Calculated properties

At the ωB97M-V/SMD//B3LYP-D4 level, the wet-etch step in which aqueous HF2⁻ breaks the Ti-O bond of the TiO2 cluster model TiF3-OTi(OH)3 (3 added explicit waters, c(etchant) = 1 mol/L, via initial addition of the new group to the metal) (remark: this method missed its lab check; the metal has fewer neighbors than in many solids, so may react far more easily than its film; the metal may hold too few waters; ωB97M-V's barriers on metals are below measured ones; forms with a further bridge, which can be much lower, were left out) shows a Gibbs energy barrier at 25 °C (largest rise from the reactants or any minimum reached first) of 70.2 kJ/mol and a log10 of the Eyring rate per bond in s⁻¹ (25 °C, 1 mol/L of etchant) of 0.5.

At the ωB97M-V/SMD//B3LYP-D4 level, the aqueous cleavage of the Si-O bond of SiH(GeH3)2-OH (a cluster model of SiGe) by HF with H3O⁺ (3 further explicit waters, etchant at 1 mol/L, its parts already together, associative path) (remark: this method missed its lab check) shows a Gibbs energy barrier at 25 °C (largest rise from the reactants or any minimum reached first) of 43.8 kJ/mol and a log10 of the Eyring rate per bond in s⁻¹ (25 °C, 1 mol/L of preassociated etchant) of 5.1.